We ran rev-vdW-DF2//r2SCAN+rVV10 on the reaction O-Sn(OMe)3* + NH3 → O-Sn(NH2)(OMe)2* + MeOH (co-reactant's ligand exchange; following O-H* + Sn(OMe)4 → O-Sn(OMe)3* + MeOH; the grafted Sn is bonded to one O and one OH of the surface) on α-cristobalite SiO2(101) at a hydroxyl coverage of 4.9 nm⁻² (one OH per silanol Si) (1.63 nm² cell) (remark: r2SCAN+rVV10 missed its lab check on barriers) and found that its E_act (adsorbed reactants → TS) is 0.59 eV, its ETS relative to the separated reactants is -0.48 eV, its ΔE‡_rev (adsorbed products → TS) is 0.02 eV and its overall activation energy (maximum energy increase from any state to any later state, including desorption) is 1.46 eV.